{"compound": "clean C54-TiSi2(001)", "system": "tetrakis(dimethylamido)hafnium adsorbed on a full inhibitor layer of acetic acid (bound by AcOH → C2H3O2* + H*; 3.2 per nm²), less one molecule per cell,, in-plane cell area 1.57 nm²", "method": "rev-vdW-DF2//r2SCAN+rVV10", "remark": "not checked against measurements; the slab has a lower form", "molecular ΔE_ads (negative for binding) [eV]": -1.96}
{"compound": "bare W(110)", "system": "W(CO)6 adsorbed on a full inhibitor layer of (dimethylamino)trimethylsilane (bound by SiMe3(NMe2) → SiC5H14N* + ½ H2; 2.0 per nm²), 1.48 nm² cell", "method": "r2SCAN+rVV10", "remark": "not checked against measurements", "molecular ΔE_ads (negative for binding) [eV]": -0.48}
{"compound": "SiO2(101) in the α-cristobalite phase functionalized with Si-H groups at 4.9 nm⁻²", "system": "bis(cyclopentadienyl)ruthenium adsorbed, in-plane cell area 1.63 nm²", "method": "rev-vdW-DF2//r2SCAN+rVV10", "remark": "not checked against measurements", "molecular ΔE_ads (negative for binding) [eV]": -0.42}
{"compound": "clean TiN(100)", "system": "Mo(CO)6 adsorbed on a full inhibitor layer of aniline (bound by aniline → C6H6N* + ½ H2; 4.5 per nm²), in-plane cell area 1.78 nm²", "method": "rev-vdW-DF2//r2SCAN+rVV10", "remark": "not checked against measurements", "molecular ΔE_ads (negative for binding) [eV]": -0.24}
{"compound": "amorphous MoO3 with 4.1 OH per nm² (a model of molybdenum's native oxide), carrying the product of Ru(chd)(CO)3 → Ru(chd)(CO)2* + CO", "system": "H2 adsorbed, 1.46 nm² cell", "method": "HSE06-D3(BJ)//r2SCAN+rVV10", "remark": "not checked against measurements; its electronic state is in doubt; one patch of a glass that a learned potential made; the precursor's own reaction is doubtful", "molecular ΔE_ads (negative for binding) [eV]": -0.10}
{"compound": "clean molybdenum (110) surface", "system": "MoCl5 adsorbed on a full inhibitor layer of benzenethiol (bound by PhSH → C6H5S* + ½ H2; 2.0 per nm²), less one molecule per cell,, in-plane cell area 1.54 nm²", "method": "r2SCAN+rVV10", "remark": "not checked against measurements", "molecular ΔE_ads (negative for binding) [eV]": -7.04}
{"compound": "bare Ru(0001)", "system": "tris(tert-butoxy)(hydroxy)silane adsorbed on a full inhibitor layer of butanethiol (bound by BuSH → C4H9S* + ½ H2; 5.7 per nm²), less one molecule per cell,, 1.57 nm² cell", "method": "optB88-vdW//r2SCAN+rVV10", "remark": "not checked against measurements", "molecular ΔE_ads (negative for binding) [eV]": -1.04}
{"compound": "clean copper (111) surface", "system": "SiH3(NSi2H6) adsorbed on a full inhibitor layer of aniline (bound by aniline → C6H6N* + ½ H2; 5.4 per nm²), in-plane cell area 1.48 nm²", "method": "r2SCAN+rVV10", "remark": "not checked against measurements", "molecular ΔE_ads (negative for binding) [eV]": -0.32}
{"compound": "hexagonal-phase La2O3(0001) hydroxylated to 10.0 OH groups/nm²", "system": "bis(ethylcyclopentadienyl)ruthenium adsorbed on a full inhibitor layer of butanethiol (bound by BuSH + OH* → C4H9S* + H2O; 5.8 per nm²), in-plane cell area 1.20 nm²", "method": "optB88-vdW//r2SCAN+rVV10", "remark": "not checked against measurements; crowded by its periodic images; the slab has a lower form; the surface has many forms, and lower ones may exist", "molecular ΔE_ads (negative for binding) [eV]": -0.77}
{"compound": "bare NiAl(110)", "system": "methoxo(methyl)bis(methylcyclopentadienyl)hafnium adsorbed, 0.92 nm² cell", "method": "rev-vdW-DF2//r2SCAN+rVV10", "remark": "not checked against measurements", "molecular ΔE_ads (negative for binding) [eV]": -1.05}
{"compound": "Si0.5Ge0.5(100) with OH on each dimer's Si and H on its Ge, on alternate sides of the row", "system": "tetrakis(dimethylamido)hafnium adsorbed on a full inhibitor layer of (dimethylamino)trimethylsilane (bound by SiMe3(NMe2) + H* → SiC3H9* + C2H7N; 3.3 per nm²), less one molecule per cell,, in-plane cell area 1.22 nm²", "method": "r2SCAN+rVV10", "remark": "not checked against measurements; one random arrangement of the alloy", "molecular ΔE_ads (negative for binding) [eV]": -0.79}
{"compound": "a-HfO2 surface covered with fluorine at 6.7 atoms/nm²", "system": "tricarbonyl(2,3-dimethylbutadiene)ruthenium adsorbed, in-plane cell area 1.19 nm²", "method": "r2SCAN+rVV10", "remark": "not checked against measurements; one patch of a glass that a learned potential made; the slab has a lower form", "molecular ΔE_ads (negative for binding) [eV]": -1.22}
{"compound": "ZnO(0001) (wurtzite, hydroxylated, bridging OH 5.6/nm²)", "system": "HfCl4 adsorbed on a full inhibitor layer of aniline (bound by aniline + OH* → C6H6N* + H2O; 4.9 per nm²), less one molecule per cell,, in-plane cell area 1.44 nm²", "method": "r2SCAN+rVV10", "remark": "not checked against measurements; the polar slab has an unscreened field", "molecular ΔE_ads (negative for binding) [eV]": -0.56}
{"compound": "amorphous WO3 with 4.1 OH per nm² (a model of tungsten's native oxide)", "system": "H2 adsorbed on a full inhibitor layer of acetic acid (bound by AcOH + OH* → C2H3O2* + H2O; 3.4 per nm²), 1.46 nm² cell", "method": "optB88-vdW//r2SCAN+rVV10", "remark": "r2SCAN+rVV10 missed its lab check on layers' densities and losses; one patch of a glass that a learned potential made; the reference surface relaxed to a lower form", "molecular ΔE_ads (negative for binding) [eV]": -0.16}
{"compound": "clean platinum (111) surface", "system": "tricarbonyl(trimethylenemethane)ruthenium adsorbed on a full inhibitor layer of pyridine (bound by pyridine → C5H4N* + ½ H2; 4.2 per nm²), less one molecule per cell,, in-plane cell area 1.67 nm²", "method": "rev-vdW-DF2//r2SCAN+rVV10", "remark": "not checked against measurements; it binds more strongly between the inhibitors", "molecular ΔE_ads (negative for binding) [eV]": -0.46}
{"compound": "wurtzite CoO(0001) with 5.7 bridging OH per nm² (a model of cobalt's native oxide), carrying the product of Ru(tmm)(CO)3 → C7H5O3Ru* + H* (by C-H scission, and then H2O leaves to the gas, taking the surface's OH with it)", "system": "H2 adsorbed, 1.40 nm² cell", "method": "rev-vdW-DF2//r2SCAN+rVV10", "remark": "not checked against measurements; the precursor's own reaction is doubtful; this method nearly closes the oxide's gap", "molecular ΔE_ads (negative for binding) [eV]": 0.02}
{"compound": "disordered RuO2 layer on Ru(0001), with 3.8 OH per nm² (a model of ruthenium's native oxide)", "system": "isopropoxodimethylaluminium adsorbed, 1.57 nm² cell", "method": "optB88-vdW//r2SCAN+rVV10", "remark": "not checked against measurements; a lower, reacted state exists; its electronic state is in doubt; one patch of a glass that a learned potential made; the adsorbed molecule has a nearly broken bond; the reference surface relaxed to a lower form", "molecular ΔE_ads (negative for binding) [eV]": -2.90}
{"compound": "GaN(0001) with three OH and one H2O per four surface Ga atoms", "system": "HfCl4 adsorbed, in-plane cell area 1.05 nm²", "method": "ωB97M-V//r2SCAN+rVV10", "remark": "not checked against measurements; includes a surface proton's move; the polar slab has an unscreened field; the slab has a lower form", "molecular ΔE_ads (negative for binding) [eV]": -2.25}
{"compound": "H-terminated Si(110) (one H per top-layer Si atom)", "system": "Si3H8 adsorbed, in-plane cell area 1.25 nm²", "method": "rev-vdW-DF2//r2SCAN+rVV10", "remark": "not checked against measurements", "molecular ΔE_ads (negative for binding) [eV]": -0.36}
{"compound": "bare TaN(100) (cubic, distorted)", "system": "tricarbonyl(1,3-cyclohexadiene)ruthenium adsorbed, in-plane cell area 1.54 nm²", "method": "optB88-vdW//r2SCAN+rVV10", "remark": "not checked against measurements; a structure isn't fully relaxed; its electronic state is in doubt; the ideal slab's distortion is peculiar to this cell", "molecular ΔE_ads (negative for binding) [eV]": -2.90}
{"compound": "a-Si3N4 with 4.3 NH2/nm² and 4.3 NH/nm²", "system": "bis(cyclopentadienyl)nickel adsorbed, in-plane cell area 1.16 nm²", "method": "rev-vdW-DF2//r2SCAN+rVV10", "remark": "not checked against measurements; one patch of a glass that a learned potential made; the slab has a lower form", "molecular ΔE_ads (negative for binding) [eV]": -0.61}